Hf3Fe2Ni (space group P4/mmm) | r²SCAN | near-Fermi-level density of states (DOS, window half-width ≈ 0.4 eV) 0.690 states/eV per atom
BaCaCdP2 (space group Cmc21) | r²SCAN | softest optical mode frequency at q = 0 (negative if unstable) 63.89 1/cm | κ_l,avg (300 K) 2.675 W/(m·K) | κ_l,avg (300 K, no isotope scattering) 2.697 W/(m·K)
Rb3CuI2 (space group Immm), +1% biaxial strain in the (001) plane | HSE06 | calculated E_g 2.67 eV
FrCs4HBr4 (space group I4/m), uniaxially strained by +1.5% along [100] | HSE06 | calculated E_g 3.76 eV
Ir7Cu (space group Fm-3m), on the lattice of Pt7Cu | r²SCAN | average nearest-neighbor distance 2.760 Å | average distance from the Ir site to its 12 nearest neighbors 2.760 Å
CdZn5S4Se2 (space group P3m1) | r²SCAN | direction-averaged hole mass m_h (harmonic mean) 0.493 mₑ
BaCdCO3F2 (space group P63/m), in the BaZnCO3F2 lattice | PBEsol | total (electronic + ionic) dielectric constant 13.1
TaRh2Al3 (space group P4/mmm) | optPBE-vdW | near-Fermi-level density of states (DOS, window half-width ≈ 0.2 eV) 0.363 states/eV per atom
ScLiS2 (space group P3m1) | PET-MAD-S 1.6 (machine-learned potential) | atomic volume 19.6 Å³ per atom
ZrV4Mo (space group F-43m) | r²SCAN | softest optical mode frequency at q = 0 (negative if unstable) 174.2 1/cm
RbIrS2 (space group R-3m) | PET-OMAD-S (machine-learned potential) | atomic volume 20.5 Å³ per atom
YNaOS (space group R-3m), in the YAgOS lattice | LDA | calculated E_g 2.83 eV
AlHfTaO6 (space group P42nm) | r²SCAN+D3(BJ)-ATM (remark: without LO-TO splitting) | highest optical phonon frequency at Γ 856 1/cm
Pd5AgS (space group P4/mmm) | HISS | calculated E_g 0.00 eV
Sc3HfSn2C2 (space group P3m1) | mBEEF | near-Fermi-level density of states (DOS, window half-width ≈ 0.2 eV) 0.320 states/eV per atom
VTaCSe2 (space group P3m1), biaxial ε_∥ = -0.75%, (11-20) plane | vdW-DF-C09 | atomic volume 15.7 Å³ per atom